First-principles data

- gaseous GeCl2(CO), name: carbonyldichlorogermanium: binary-encounter-Bethe (BEB) theory on Hartree-Fock orbitals with an ωB97M-V threshold (remark: this method missed its lab check) maximum total electron ionization cross section σ$_{max}$ 12.0 Å²
- gaseous GePhCl3, name: trichloro(phenyl)germane: binary-encounter-Bethe (BEB) theory on G0W0 levels//ωB97X-D3(BJ) (remark: this method missed its lab check) maximum total electron ionization cross section σ$_{max}$ 26.5 Å²
- gaseous MoBr3, name: molybdenum tribromide: binary-encounter-Bethe (BEB) theory on G0W0 levels//ωB97X-D3(BJ) (remark: not checked against measurements) maximum total electron ionization cross section σ$_{max}$ 18.0 Å², electron ionization (EI) cross-section peak energy 62 eV
- gaseous IrI2, name: iridium diiodide: binary-encounter-Bethe (BEB) theory on G0W0 levels//ωB97X-D3(BJ) (remark: not checked against measurements) maximum total electron ionization cross section σ$_{max}$ 17.3 Å², electron ionization (EI) cross-section peak energy 57 eV
- gaseous Mg(NH2)2, name: diamidomagnesium: binary-encounter-Bethe (BEB) theory on Hartree-Fock orbitals with an ωB97M-V threshold (remark: this method missed its lab check) maximum total electron ionization cross section σ$_{max}$ 8.54 Å²
- gaseous CoI3, name: cobalt triiodide: binary-encounter-Bethe (BEB) theory on G0W0 levels//ωB97X-D3(BJ) (remark: not checked against measurements) maximum total electron ionization cross section σ$_{max}$ 19.2 Å², electron ionization (EI) cross-section peak energy 59 eV
- gaseous TeI2, name: tellurium diiodide: binary-encounter-Bethe (BEB) theory on G0W0 levels//ωB97X-D3(BJ) (remark: this method missed its lab check) maximum total electron ionization cross section σ$_{max}$ 17.0 Å²
- gaseous SF5, name: sulfur pentafluoride: binary-encounter-Bethe (BEB) theory on G0W0 levels//ωB97X-D3(BJ) (remark: this method missed its lab check) maximum total electron ionization cross section σ$_{max}$ 8.40 Å²